Calculated properties

| Crystal | Symmetry | Case | Method | Remark | Result |
|---|---|---|---|---|---|
| niobium nitride (Nb5N6) | P6_3/mcm | relaxed using the r2SCAN functional | r2SCAN + Boltzmann transport with a constant mean free path | this method missed its lab check | apparent carrier density from the size of the mean Hall coefficient at 295 K 1.63 ×10²² cm⁻³; Hall mobility at 295 K per nm of mean free path 2.08 cm²/(V s) |
| short-circuited Pt(001)/PbTiO3(001)/Pt(001) capacitor with a tetragonal P4mm film | - | 13 cation planes thick, ending in PbO, fcc Pt strained to fit the film, abrupt single-domain model | RPBE on r2SCAN+rVV10 geometries | the same calculation in HSE06 missed its lab check | electron barrier (interface that the polarization points away from) 1.10 eV; electron barrier (interface that the polarization points toward) 0.75 eV; hole barrier (interface that the polarization points away from) 0.68 eV; hole barrier (interface that the polarization points toward) 1.02 eV |
| first transition state in the aqueous cleavage of the Si-Si bond of Si(SiH3)(OH)2-SiH3 (a cluster model of silicon) by F⁻ | - | 3 further explicit waters, etchant at 1 mol/L, associative path; at this point: Si-F forms | B3LYP-D4/C-PCM | - | Si-Si distance (bond to the leaving group) 2.338 Å; magnitude of the imaginary frequency 39 cm-1; Si-F distance (forming bond) 2.332 Å; angle between the forming bond and the bond to the leaving group 76 degrees |
| In-Ga-Zn oxide (amorphous, 4:1:1 metal atomic ratio) | - | In atom (bonded to 6 O; 3.81 Å from the defect) at an O vacancy (charge 0; the missing O was bonded to 2 In, 1 Ga and 1 Zn; nearest metals Ga at 1.3 Å, In at 2.0 Å, In at 2.4 Å, Zn at 2.5 Å and In at 3.5 Å) | r2SCAN | not checked against measurements; a learned potential made the glass; with the core hole its sign may differ | initial-state In 1s binding-energy shift (relative to its element's mean in the defect-free film) -0.27 eV; initial-state In 1s binding-energy shift (relative to the same atom without the defect) -0.05 eV |